DFT results

Calculations on the aqueous cleavage of the Hf-O bond of Hf(OH)3-OZr(OH)3 (a cluster model of doped or mixed HfO2) by HCl (1 M pre-complexed etchant, +3 explicit H2O, new metal-ligand bond forms first) with PBE0-D3(BJ)/SMD//B3LYP-D4 (remark: this method missed its lab check; the change with temperature is unreliable; the metal has fewer neighbors than in many solids, so may react far more easily than its film; the metal may hold too few waters; ωB97M-V's barriers on metals are below measured ones; forms with a further bridge, which can be much lower, were left out) yield a log10 of the per-bond transition state theory rate in s⁻¹ at 80 °C with 1 M preformed etchant complex of 3.4.

With ωB97M-V/C-PCM//B3LYP-D4, we obtain for the aqueous reaction Si(NH$_2$)$_2$F-NHSiH$_3$ + HF$_2$⁻ (Si–N scission, SiN_x cluster model) (no further explicit waters, etchant at 1 mol/L, associative path) (remark: this method missed its lab check; the change with temperature is unreliable; probably overstates the barrier, as another protonated group would leave first; with so few waters the separated reactants lie too high, so the etchant seems too reactive; ωB97M-V's Si-N barriers are far below those from measured etch rates) a base-10 logarithm of the per-bond Eyring rate in s⁻¹ at 80 °C and an etchant concentration of 1 mol L⁻¹ of 6.0.